rhombohedral Os2Sr6ON6 in #148
functional: r²SCAN
electron occupation of the 5d subshell per osmium atom: 5.9
barycentre of the filled part of the Os 5d band referenced to the Fermi energy: -4.36 eV
electron occupation of the 2p subshell per oxygen atom: 5.4
barycentre of the filled part of the O 2p band referenced to the Fermi energy: -3.65 eV
electron occupation of the 2p subshell per nitrogen atom: 4.3
barycentre of the filled part of the N 2p band referenced to the Fermi energy: -3.83 eV

tetragonal VNb2TaN in #123
functional: r²SCAN
electron occupation of the 5d subshell per tantalum atom: 3.9
barycentre of the filled part of the Ta 5d band referenced to the Fermi energy: -1.84 eV
electron occupation of the 4d subshell per niobium atom: 4.1
barycentre of the filled part of the Nb 4d band referenced to the Fermi energy: -2.27 eV
electron occupation of the 3d subshell per vanadium atom: 3.7
barycentre of the filled part of the V 3d band referenced to the Fermi energy: -2.13 eV

monoclinic Ga3Ni2Ba2 in #12
functional: r²SCAN
electron occupation of the 4p subshell per gallium atom: 2.6
barycentre of the filled part of the Ga 4p band referenced to the Fermi energy: -2.75 eV

monoclinic C24H22Cl6N6O4Zn in #5
functional: r²SCAN+rVV10
electron occupation of the 3d subshell per zinc atom: 10
occupied Zn 3d band center relative to the valence band maximum: -4.47 eV
electron occupation of the 2p subshell per carbon atom: 2.7
occupied C 2p band center relative to the valence band maximum: -4.82 eV
electron occupation of the 2p subshell per oxygen atom: 4.5
occupied O 2p band center relative to the valence band maximum: -3.43 eV

YPdPtAu in Pmmm
functional: r²SCAN
electron occupation of the 5d subshell per gold atom: 9.6
barycentre of the filled part of the Au 5d band referenced to the Fermi energy: -5.49 eV

monoclinic MnYCl6 in #5
functional: r²SCAN+U+rVV10
electron occupation of the 4d subshell per yttrium atom: 1.6
electron occupation of the 3d subshell per manganese atom: 5.1
occupied Mn 3d band center relative to the valence band maximum: -3.98 eV
electron occupation of the 3p subshell per chlorine atom: 5.4
occupied Cl 3p band center relative to the valence band maximum: -2.26 eV

monoclinic Sc6As3P2S in #12
functional: r²SCAN
electron occupation of the 3d subshell per scandium atom: 1.8
barycentre of the filled part of the Sc 3d band referenced to the Fermi energy: -3.11 eV
electron occupation of the 4s subshell per arsenic atom: 1.6
barycentre of the filled part of the As 4s band referenced to the Fermi energy: -11.15 eV
electron occupation of the 4p subshell per arsenic atom: 4.1
barycentre of the filled part of the As 4p band referenced to the Fermi energy: -3.01 eV

orthorhombic BaSi2O2N2 in #36
functional: r²SCAN
electron occupation of the 5p subshell per barium atom: 5.9
occupied Ba 5p band center relative to the valence band maximum: -11.24 eV
electron occupation of the 3p subshell per silicon atom: 1.1
occupied Si 3p band center relative to the valence band maximum: -4.42 eV
electron occupation of the 2p subshell per oxygen atom: 5.3
occupied O 2p band center relative to the valence band maximum: -2.30 eV

rhombohedral Zn2PdSr in #166
functional: r²SCAN
electron occupation of the 4d subshell per palladium atom: 9.6
barycentre of the filled part of the Pd 4d band referenced to the Fermi energy: -3.14 eV
electron occupation of the 3d subshell per zinc atom: 10
barycentre of the filled part of the Zn 3d band referenced to the Fermi energy: -7.50 eV

rhombohedral Ga2Au3Cu3 in #155
functional: r²SCAN
electron occupation of the 4p subshell per gallium atom: 2.6
barycentre of the filled part of the Ga 4p band referenced to the Fermi energy: -4.05 eV

cubic MoCdTl2F6 in #225
functional: r²SCAN+U
electron occupation of the 4d subshell per molybdenum atom: 3.9
barycentre of the filled part of the Mo 4d band referenced to the Fermi energy: -5.01 eV
electron occupation of the 2p subshell per fluorine atom: 5.6
barycentre of the filled part of the F 2p band referenced to the Fermi energy: -7.06 eV

rhombohedral LiBiC2O6 in #148
functional: r²SCAN
electron occupation of the 2p subshell per oxygen atom: 4.8
occupied O 2p band center relative to the valence band maximum: -3.51 eV

orthorhombic Pd3GeAs in #26
functional: r²SCAN
electron occupation of the 4d subshell per palladium atom: 9.2
barycentre of the filled part of the Pd 4d band referenced to the Fermi energy: -3.59 eV
electron occupation of the 4s subshell per germanium atom: 1.5
barycentre of the filled part of the Ge 4s band referenced to the Fermi energy: -9.16 eV
electron occupation of the 4p subshell per germanium atom: 2.6
barycentre of the filled part of the Ge 4p band referenced to the Fermi energy: -4.04 eV

orthorhombic GaPd9La2 in #65
functional: r²SCAN
electron occupation of the 5d subshell per lanthanum atom: 1.8
barycentre of the filled part of the La 5d band referenced to the Fermi energy: -2.81 eV
electron occupation of the 4f subshell per lanthanum atom: 0.2
barycentre of the filled part of the La 4f band referenced to the Fermi energy: -2.18 eV
electron occupation of the 4d subshell per palladium atom: 9.3
barycentre of the filled part of the Pd 4d band referenced to the Fermi energy: -2.75 eV

hexagonal Ni3Mn3As2P in #189
functional: r²SCAN
electron occupation of the 3d subshell per manganese atom: 5.6
barycentre of the filled part of the Mn 3d band referenced to the Fermi energy: -3.09 eV
electron occupation of the 3d subshell per nickel atom: 8.9
barycentre of the filled part of the Ni 3d band referenced to the Fermi energy: -2.25 eV
electron occupation of the 4s subshell per arsenic atom: 1.6
barycentre of the filled part of the As 4s band referenced to the Fermi energy: -12.50 eV

monoclinic V2FeCaBa2F14 in #15
functional: r²SCAN+U
electron occupation of the 2p subshell per fluorine atom: 5.7
occupied F 2p band center relative to the valence band maximum: -5.11 eV

orthorhombic Cu2Ca3Si3 in #63
functional: r²SCAN
electron occupation of the 3d subshell per copper atom: 9.8
barycentre of the filled part of the Cu 3d band referenced to the Fermi energy: -3.28 eV
electron occupation of the 3p subshell per silicon atom: 3.7
barycentre of the filled part of the Si 3p band referenced to the Fermi energy: -2.18 eV

tetragonal GaCuTiGe in #129
functional: r²SCAN
electron occupation of the 4p subshell per gallium atom: 2.1
barycentre of the filled part of the Ga 4p band referenced to the Fermi energy: -3.67 eV
electron occupation of the 4s subshell per germanium atom: 1.4
barycentre of the filled part of the Ge 4s band referenced to the Fermi energy: -8.96 eV
electron occupation of the 4p subshell per germanium atom: 3.1
barycentre of the filled part of the Ge 4p band referenced to the Fermi energy: -3.47 eV

rhombohedral VAgF6 in #166
functional: r²SCAN
electron occupation of the 4d subshell per silver atom: 9.9
occupied Ag 4d band center relative to the valence band maximum: -0.23 eV
electron occupation of the 3d subshell per vanadium atom: 2.6
occupied V 3d band center relative to the valence band maximum: -5.20 eV
electron occupation of the 2p subshell per fluorine atom: 5.5
occupied F 2p band center relative to the valence band maximum: -3.53 eV

rhombohedral Fe2Gd5B6 in #166
functional: r²SCAN
electron occupation of the 2p subshell per boron atom: 2.5
barycentre of the filled part of the B 2p band referenced to the Fermi energy: -4.53 eV

monoclinic C12H10Li2N4O10 in #11
functional: r²SCAN+rVV10
electron occupation of the 2p subshell per carbon atom: 2.4
occupied C 2p band center relative to the valence band maximum: -5.62 eV
electron occupation of the 2p subshell per oxygen atom: 4.8
occupied O 2p band center relative to the valence band maximum: -3.40 eV
electron occupation of the 2p subshell per nitrogen atom: 3.5
occupied N 2p band center relative to the valence band maximum: -3.69 eV

orthorhombic Rh2Fe in #65
functional: r²SCAN
electron occupation of the 3d subshell per iron atom: 6.4
barycentre of the filled part of the Fe 3d band referenced to the Fermi energy: -3.55 eV
electron occupation of the 4d subshell per rhodium atom: 8.3
barycentre of the filled part of the Rh 4d band referenced to the Fermi energy: -2.90 eV

monoclinic PaScCa2S6 in #14
functional: r²SCAN
electron occupation of the 3d subshell per scandium atom: 1.6
electron occupation of the 6d subshell per protactinium atom: 2.8
electron occupation of the 5f subshell per protactinium atom: 1.7
occupied Pa 5f band center relative to the valence band maximum: -1.00 eV
electron occupation of the 3p subshell per sulfur atom: 4.8
occupied S 3p band center relative to the valence band maximum: -1.53 eV

Zn6VO4(PO4)3 in P1
functional: r²SCAN
electron occupation of the 3d subshell per zinc atom: 9.9
occupied Zn 3d band center relative to the valence band maximum: -4.02 eV
electron occupation of the 3d subshell per vanadium atom: 2.9
occupied V 3d band center relative to the valence band maximum: -3.05 eV
electron occupation of the 3p subshell per phosphorus atom: 1.0
occupied P 3p band center relative to the valence band maximum: -5.11 eV

orthorhombic BiPd4 in #74
functional: r²SCAN
electron occupation of the 4d subshell per palladium atom: 9.4
barycentre of the filled part of the Pd 4d band referenced to the Fermi energy: -2.59 eV
electron occupation of the 6s subshell per bismuth atom: 1.7
barycentre of the filled part of the Bi 6s band referenced to the Fermi energy: -11.28 eV
electron occupation of the 6p subshell per bismuth atom: 2.9
barycentre of the filled part of the Bi 6p band referenced to the Fermi energy: -4.45 eV

monoclinic RhNiBi2O8 in #10
functional: r²SCAN+U
electron occupation of the 6s subshell per bismuth atom: 1.1
barycentre of the filled part of the Bi 6s band referenced to the Fermi energy: -9.96 eV
electron occupation of the 6p subshell per bismuth atom: 1.1
barycentre of the filled part of the Bi 6p band referenced to the Fermi energy: -5.27 eV
electron occupation of the 3d subshell per nickel atom: 8.1
barycentre of the filled part of the Ni 3d band referenced to the Fermi energy: -3.19 eV

hexagonal Sn3In2Ba in #191
functional: r²SCAN
electron occupation of the 5p subshell per barium atom: 6.0
barycentre of the filled part of the Ba 5p band referenced to the Fermi energy: -14.65 eV
electron occupation of the 5s subshell per indium atom: 1.5
barycentre of the filled part of the In 5s band referenced to the Fermi energy: -4.75 eV
electron occupation of the 5p subshell per indium atom: 1.9
barycentre of the filled part of the In 5p band referenced to the Fermi energy: -3.56 eV

monoclinic Sn2Pt2Ba in #12
functional: r²SCAN
electron occupation of the 5p subshell per barium atom: 6.0
barycentre of the filled part of the Ba 5p band referenced to the Fermi energy: -13.73 eV
electron occupation of the 5d subshell per platinum atom: 9.2
barycentre of the filled part of the Pt 5d band referenced to the Fermi energy: -3.25 eV
electron occupation of the 5s subshell per tin atom: 1.6
barycentre of the filled part of the Sn 5s band referenced to the Fermi energy: -7.50 eV

tetragonal AlGaAu2La in #129
functional: r²SCAN
electron occupation of the 4s subshell per gallium atom: 1.2
barycentre of the filled part of the Ga 4s band referenced to the Fermi energy: -6.42 eV
electron occupation of the 4p subshell per gallium atom: 2.2
barycentre of the filled part of the Ga 4p band referenced to the Fermi energy: -3.09 eV
electron occupation of the 3p subshell per aluminum atom: 2.3
barycentre of the filled part of the Al 3p band referenced to the Fermi energy: -2.97 eV

tetragonal Ga3Pd4ScLa2 in #115
functional: r²SCAN
electron occupation of the 4d subshell per palladium atom: 9.2
barycentre of the filled part of the Pd 4d band referenced to the Fermi energy: -3.50 eV
electron occupation of the 4s subshell per gallium atom: 1.2
barycentre of the filled part of the Ga 4s band referenced to the Fermi energy: -6.58 eV
electron occupation of the 4p subshell per gallium atom: 2.2
barycentre of the filled part of the Ga 4p band referenced to the Fermi energy: -2.46 eV

tetragonal AlZr6Hf in #123
functional: r²SCAN
electron occupation of the 5d subshell per hafnium atom: 2.9
barycentre of the filled part of the Hf 5d band referenced to the Fermi energy: -1.36 eV
electron occupation of the 4d subshell per zirconium atom: 3.1
barycentre of the filled part of the Zr 4d band referenced to the Fermi energy: -1.41 eV
electron occupation of the 3p subshell per aluminum atom: 2.5
barycentre of the filled part of the Al 3p band referenced to the Fermi energy: -2.11 eV

rhombohedral TaZr3C2N2 in #166
functional: r²SCAN
electron occupation of the 4d subshell per zirconium atom: 2.5
barycentre of the filled part of the Zr 4d band referenced to the Fermi energy: -4.27 eV
electron occupation of the 5d subshell per tantalum atom: 3.5
barycentre of the filled part of the Ta 5d band referenced to the Fermi energy: -4.29 eV
electron occupation of the 2p subshell per carbon atom: 3.3
barycentre of the filled part of the C 2p band referenced to the Fermi energy: -4.15 eV